Crystal	Symmetry	Case	Method	Remark	Result
ordered LiCl0.75Br0.25	No. 12	-	PBEsol	doubtful	hole mass (harmonic mean over directions) 1.020 m_e
PbMg4SiO8	No. 216	-	optB88-vdW	doubtful	hole mass (harmonic mean over directions) 3.760 m_e
Ti3CaSr2O9	No. 123	under 6 GPa pressure	AM05	doubtful	hole mass (harmonic mean over directions) 1.095 m_e
ordered In0.75Ga0.25Te	No. 97	+4.5% (001) biaxial strain	PBE	doubtful: the gap is so narrow that the bands may be inverted	hole mass (harmonic mean over directions) 0.457 m_e
MoW2S4Se2	No. 156	-	GFN1-xTB (tight binding)	-	hole mass (harmonic mean over directions) 0.734 m_e
TiHfY2O7	No. 8	-	PBE	-	hole mass (harmonic mean over directions) 1.591 m_e
ordered GeS0.25Se0.75	No. 6	-	rev-vdW-DF2	doubtful	hole mass (harmonic mean over directions) 0.520 m_e
Al3PAs2	Imm2	-2% uniaxial strain along [010]	LDA	-	hole mass (harmonic mean over directions) 0.279 m_e; energy relative to the unstrained cell 3.300 meV/atom; uniaxial stress, positive in tension -2.476 GPa
SnZnO2	P4mm	-	optB88-vdW	doubtful	hole mass (harmonic mean over directions) 1.119 m_e
Hf2SiGeO8	No. 44	-	r²SCAN	-	hole mass (harmonic mean over directions) 1.702 m_e
Pb2Cs2Cl3Br3	No. 115	-	rSCAN	-	hole mass (harmonic mean over directions) 0.214 m_e
RbBr2I	P4/mmm	-	TPSS	doubtful	hole mass (harmonic mean over directions) 0.158 m_e
PbCdI4	P3m1	-	PBEsol+D3	-	hole mass (harmonic mean over directions) 0.864 m_e
ZnMg5O6	No. 65	under 7.5 GPa pressure	optB88-vdW	-	hole mass (harmonic mean over directions) 0.828 m_e
Ruddlesden–Popper Ti3La2Li2O10	-	under 8 GPa pressure	PBEsol	-	hole mass (harmonic mean over directions) 1.265 m_e
BiSbS3	No. 5	-	PBEsol	-	hole mass (harmonic mean over directions) 0.621 m_e